DFT results

compound	space group	system	method	remark	result
reaction MoCp(CO)2(NO)* + O* → Mo(CO)2(NO)* + cyclo[CH(O)CHCHCHCH]* on Mo(111)	-	-	harmonic transition-state theory on r2SCAN+rVV10//rev-vdW-DF2	the same calculation in rev-vdW-DF2 missed its lab check on barriers; an adsorbate's ring lies on the surface, and has nearly left its metal; the path's real top is probably higher; only an estimate, as no saddle converged	lg(kf/s⁻¹) at 200 °C, site-normalised, unit coverages -12.8; lg(kf/s⁻¹) at 300 °C, site-normalised, unit coverages -8.5; lg(kf/s⁻¹) at 400 °C, site-normalised, unit coverages -5.4
ordered Hf0.5Zr0.5O2	#7	complex formed by a tantalum-for-hafnium substitution and a nitrogen-for-oxygen substitution, polar orthorhombic phase, alternating Hf and Zr (001) planes, -2 charge state, 4-fold coordinated O site, C1 symmetry	RPBE at r2SCAN's lattice	-	bond length r(N–Ta) in the defect centre 1.993 angstrom
reaction Ir(acac)(CO)2* → Ir(CH3C(O)CC(CH3)O)(CO)2* + H* on Ir(211) precovered with 6.6 CH3 per nm²	-	1.82 nm² cell, acac: acetylacetonate	rev-vdW-DF2	-	C-H separation at the saddle point for the dissociating bond 1.38 angstrom; ν_imag of the transition state (magnitude, slab frozen) 358 cm-1; net charge on the adsorbate at the saddle point (Bader partitioning) -0.45 e
α-Al2O3	#167	complex formed by an yttrium-for-aluminum substitution and a chlorine-for-oxygen substitution, charge +2, spin 1/2, about C1 symmetry, nucleus: Y with 9 O at 2.07 to 3.01 Å and 1 Cl at 2.55 Å, part of the defect, 4.1 Å from the atom with the most spin	PBEsol on HSE06 geometries	-	local spin population from Voronoi analysis 0.012 electrons
Co(CO)4 adsorbed on Si-terminated CoSi2(111) precovered with 8.1 Cl per nm²	-	1.12 nm² cell	r2SCAN+rVV10//rev-vdW-DF2	the same calculation in rev-vdW-DF2 missed its lab check on clean surfaces; the surface itself rearranges	adsorption energy, with more negative values meaning stronger binding -0.40 eV
zinc-blende ZnS	F-43m	interstitial As, in the lowest form on its migration path	HSE	a rival form or path lies close; not checked against measurements	P_min (q = -1, EF at VBM), lowest principal value of the elastic dipole tensor Pij (P > 0 for expansion) 12.4 eV; second-largest principal value of the elastic dipole tensor Pij at q = -1 with the Fermi level at the valence band edge (positive sign for expansion) 14.0 eV; maximum eigenvalue of the elastic dipole tensor Pij for q = -1 and EF = E_VBM (positive = expansive) 17.6 eV
hydroxylated bixbyite In2O3(111) with 3.4 bridging OH/nm²	-	reaction O-H* + InMe2Cl → O-InMeCl* + CH4 (first ligand exchange), 1.78 nm² surface cell	transition-state theory on HSE06-D3(BJ)//r2SCAN+rVV10	r2SCAN+rVV10 missed its lab check on barriers; a higher saddle may lie on the way	log10(k/s⁻¹) from the adsorbed state at 100 °C -3.8; log10(k/s⁻¹) from the adsorbed state at 200 °C 0.0; log10(k/s⁻¹) from the adsorbed state at 300 °C 2.5; log10(k/s⁻¹) from the adsorbed state at 400 °C 4.3
a-In-Zn-O (cation ratio In:Zn = 1:5)	-	Zn atom (bonded to 4 O at 1.96 to 2.06 Å), pristine, quenched model 3	LAK on r2SCAN geometries	such values missed their lab check; a learned potential made the glass	zinc-67 quadrupolar coupling C_Q -11.3 MHz
the aqueous oxidation of the Si-Si bond of Si(OH)2-Si on an edge of a ten-atom cage cut from silicon and capped with H, as on a (100) face (a cluster model of silicon) by H2SO5	-	3 further explicit waters, etchant at 1 mol/L, its parts already together, multistep oxidation	ωB97M-V/C-PCM//B3LYP-D4	this method missed its lab check; the change with temperature is unreliable	lg(k/s⁻¹) per bond from Eyring theory at 80 °C and c(preassociated etchant) = 1 mol/L -1.7; lg(k/s⁻¹) per bond from Eyring theory at 130 °C and c(preassociated etchant) = 1 mol/L -1.3
Si3N4 on (001)-oriented Si	-	N atom (bonded to 3 Si at 1.74 to 1.80 Å; 3.4 Å from the defect's centre; 2.5 Å into the amorphous Si3N4 from the interface) at an N vacancy (charge -1; 3.2 Å into the amorphous Si3N4 from the interface) in a stack	HSE06 ΔSCF	atoms' shifts narrowly missed their lab check; one small model of the interface	change in the same atom's N 1s binding energy on introducing the defect -0.79 eV
a-In-Ga-O (cation ratio In:Ga = 1:2)	-	O atom (bonded to 1 In and 2 Ga; 3.64 Å from the defect) at an O vacancy (charge +2; the missing O was bonded to 1 In and 2 Ga; nearest metals Ga at 1.7 Å, Ga at 2.0 Å, In at 2.5 Å, Ga at 3.0 Å and Ga at 3.0 Å)	r²SCAN	not checked against measurements; a learned potential made the glass; without the cell's charged background, about 0.2 eV higher per unit of positive charge; with the core hole its sign may differ	initial-state O 1s core-level binding energy shift relative to the O average in the defect-free film 0.33 eV; defect-induced initial-state shift in the O 1s binding energy of the same atom 0.01 eV
(10-10) surface of LaCl3	-	ligand transfer Cl* + Hhfac → hfac* + HCl, which hands hfac to a top La atom (originally bonded to 8 Cl), 1.96 nm² surface cell	ωB97M-V//r2SCAN+rVV10	r2SCAN+rVV10 missed its lab check on barriers	E(TS) − E(adsorbed state) 0.71 eV; transition-state energy relative to the separated reactants -0.37 eV; barrier for the reverse step, starting from the adsorbed products 0.09 eV; overall barrier including desorption (largest rise from any state to a later one) 0.86 eV
amorphous phase of HfAl2O5	-	one Ar atom, at rest in the lowest-energy site of one cell, centered 0.74 Å from the nearest atom of the pristine glass, shortest contact Ar–O 2.59 Å	r2SCAN+rVV10	a learned potential made the glass; bonds of the glass change; counted from a lower form of the glass	atoms-in-molecules (AIM) charge on argon -0.01 e; largest shift in position of a host atom 1.99 angstrom; glass strain energy 1.18 eV
the gas-phase ion-pair formation e⁻ + IrCp(vtms)(CO) → Ir(vtms)(CO)⁺ (rearranged) + Cp⁻ + e⁻	-	vtms: vinyltrimethylsilane	ωB97M-V//ωB97X-D3(BJ)	not checked against measurements	thermochemical reaction threshold ΔE(0 K) 8.98 eV
diffusion of the pair of substitutional Mo and a vacancy on Si sites along the (110) twin boundary in MnP-type NiSi	-	-	RPBE	not checked against measurements; a path might leave an antisite behind	ΔEm ([001]) 1.86 eV; ΔEm ([1-10]) 1.86 eV; migration barrier along the easiest direction, referenced to bulk 0.59 eV; migration barrier in the easiest direction minus the bulk's, plus the segregation energy -1.13 eV
wurtzite GaN	-	complex formed by a fluorine-for-nitrogen substitution and a calcium-for-gallium substitution, charge 0, spin 1/2, about C1 symmetry, nucleus: Ga with 4 N at 1.93 to 1.95 Å, 3.12 Å from the atom with the most spin	DD-PBE0 on HSE06 geometries	this charge is never the stable one; the isotropic part lacks core polarization	isotropic hf interaction constant a of ⁶⁹Ga 93.1 MHz; ⁶⁹Ga anisotropic hyperfine parameter b (A∥ = a + 2b) 4.13 MHz